With rev-vdW-DF2, we obtain for an ordered monolayer of the alkene C8H3F5 (Ge-H* + R-CH=CH2 → Ge-CH2CH2R*, R = pentafluorophenyl) on Ge(100)-(2×1), with one H on each dimer atom (3.13 molecules per nm², 2 per cell) (remark: this kind of calculation missed its lab check; such tilts were far too large) a mean tilt of the tails from the surface normal of 33 degrees.